First-principles data

formula & symmetry & functional & mass per unit volume [g cm⁻³] & E_coh [eV/atom] \\
\hline
AsLi7N4 & P-43m & r2SCAN & 2.75 & 3.31 \\